Simulation summary

Formula & Symmetry & System & Method & Remark & Result \\
\hline
Hf3IrAl3Si2 & P-62m & (10-10) surface, 11.3 Å film & PET-OMat-S (machine-learned potential) & - & surface energy 1.56 J/m² \\
CrPd2Au & No. 123 & platinum-on-gold substitution (PtAu), sublattice concentration 1/8 & AM05 & doubtful: it includes the strain energy of another functional's geometry & substitution energy -0.24 eV \\
Ag6CdHg2Sn3S6Se6 & No. 1 & - & GGA-PBEsol & - & formation energy -0.23 eV per atom \\
ScZrIrAg & No. 216 & - & PET-MAD-S 1.6 (machine-learned potential) & - & bulk modulus 133 GPa \\
CaY2ZrAs4 & No. 10 & neutral vacancy on the calcium sublattice (VCa), 32-atom simulation cell, with respect to the elemental phases & r²SCAN+SOC & doubtful: it includes the strain energy of another functional's geometry & formation energy 5.11 eV \\
SrCaCoMoO6 & I-4 & - & GGA-PBEsol & - & formation energy -2.32 eV per atom \\
ScOCl & Pmmn & - & r²SCAN+rVV10 & doubtful & electron effective mass 1.80 electron masses \\
TaNiGe & No. 62 & (100) facet, 9.3 Å thick film & GGA-PBEsol & - & density of states within about 0.2 eV of the Fermi level 0.919 states/eV per atom \\
LaAlPbGe & P3m1 & - & OFR2 & - & density of states within about 0.4 eV of the Fermi level 0.472 states/eV per atom \\
NbMoAl6 & No. 12 & - & PBEsol+DMFT & - & largest lasting moment of a d shell in the paramagnet 0.400 μB; largest instantaneous moment of a d shell 1.750 μB; mass enhancement of the quasiparticles 1.491 \\
BaNi3 & No. 166 & (11-20) facet, 6.1 Å thick film & r²SCAN & - & work function 2.90 eV \\
TaPt2Se5Te & No. 8 & - & rev-vdW-DF2 & - & formation energy -0.42 eV per atom \\